| compound | space group | theory | remark | magnetic moment per atom [μB/atom] |
|---|---|---|---|---|
| Ge3Si | P-4m2 | r2SCANh | - | 0.00 |
| Pr2Pt2In | P4/mbm | PBEsol | 4f moments left out | 0.00 |
| LiSrLaF6 | P-6 | HSE06 | - | 0.00 |
| KCu2NbS4 | Ama2 | r2SCAN | - | 0.00 |
| Al2S3 | P-3m1 | HSE06+D3 | - | 0.00 |
| AuIn5Se4S4 | P-42m | r2SCAN+rVV10 | - | 0.00 |
| ZrTi2Bi | P42/mmc | r2SCAN | - | 0.00 |
| Cu5VO6(AsO4) | P21/c | r2SCAN+U | the magnetic order is undecided | 0.06 |
| Ho5CuS4 | I4/m | r2SCAN | 4f moments left out | 0.00 |
| spinel CdAl2O4 | - | r2SCAN | - | 0.00 |
| Zn4B6O13 | I-43m | r2SCAN | - | 0.00 |
| Mn5CrO8 | C2/m | r2SCAN | - | 0.07 |
| NbWSe4 | P-6m2 | rev-vdW-DF2 | - | 0.00 |
| BaAg4Te3 | Cmcm | r2SCAN+rVV10 | - | 0.00 |
| HfZr3N4 | R-3m | revTPSS | - | 0.00 |
| Sr2NbN3 | C2/c | r2SCAN+rVV10 | - | 0.00 |
| CsTlSiSe3 | C2/m | r2SCAN+rVV10 | - | 0.00 |
| Y3Au4Ga7 | C2/m | r2SCAN | - | 0.00 |
| BaPbTeO6 | P312 | HSE06 | - | 0.00 |
| BiIn2Se3 | Immm | r2SCAN+rVV10 | - | 0.00 |
| Cu6MnTaTe8 | F-43m | r2SCAN | - | 0.00 |
| Y3AlS6 | Cmc21 | r2SCAN+rVV10 | - | 0.00 |
| S4N4 | I-42m | r2SCAN | - | 0.00 |
| Sc2OI3 | C2/m | r2SCAN+rVV10 | - | 0.00 |
| ZrNbO4F | Cc | r2SCAN | - | 0.00 |
| HfTa2AlC2 | P63/mmc | r2SCAN | - | 0.00 |
| LiLa2Sn6 | Cmmm | r2SCAN | - | 0.00 |
| Tm12Fe3In2 | I4/mmm | r2SCAN | 4f moments left out | 0.00 |
| Ca2BiMnO6 | P2_1/c | r2SCAN | - | 0.00 |
| RbLaS4 | P4/nbm | HSE06 | - | 0.00 |
| HfZr5C4 | C2/m | r2SCAN | - | 0.00 |
| Fe3Ga2 | R-3m | r2SCAN | - | 1.31 |